crystal, space group, functional, electron effective mass mn* (density of states) [m_0], 300 K effective density of conduction-band states NC [cm^-3], separation between the lowest conduction band and the next one of the same spin [eV], effective mass (holes) [m_0], hole DOS effective mass [m_0], valence band effective density of states Nv at 300 K [cm^-3]
triclinic MgCrV(PO₄)₂F₂, "P1̄, No. 2", r²SCAN+U, 8.7, 6.4e+20, 0.33, 8.5, 7.7, 5.4e+20